First-principles data

compound; space group; system; experimental value; theory; remark; result
rhombohedral KLaS2; R-3m; -; -; DFT-PBEsol; -; calculated direct band gap 2.760 eV
rock-salt RbI; Fm-3m; at 1 GPa; RbI (Fm-3m) at ambient pressure: band gap 6.24 eV (from Wannier series limit, n=1 and 2 lines, optical exciton series); DFT-PBE; -; calculated direct band gap 4.111 eV
hexagonal W2MoN3; P-6m2; -; -; DFT (r2SCAN); -; "elastic constant C33 640.0 GPa; elastic constant C44 87.97 GPa; Poisson's ratio νH in the Hill approximation 0.323; aggregate compressional wave velocity VP 6.452 km/s; transverse sound velocity vt of the polycrystalline aggregate 3.301 km/s; Debye temperature from elastic constants 507.9 K"
α-Ti; P63/mmc; -2.4% biaxial strain in the (0001) plane; -; DFT (r2SCAN); without LO-TO splitting; highest-frequency Γ mode without LO–TO splitting 179 cm⁻¹
elpasolite Cs2NaScF6; Fm-3m; -; -; PET-OMAD-S (machine-learned potential); -; cell volume per atom 17.0 Å3/atom
ZB InP; -; -; hole mass 0.64 m_e (weighted average); SCAN; -; hole effective mass mh* harmonically averaged over directions 0.159 m₀
Ti2AlN; P63/mmc; at 10 GPa; -; DFT-PBE; -; near-Fermi-level density of states (DOS, window half-width ≈ 0.2 eV) 0.449 states/eV per atom
K3LiBr4; Pm-3m; -; -; DFT (r2SCAN); -; average electron effective mass 0.42 m₀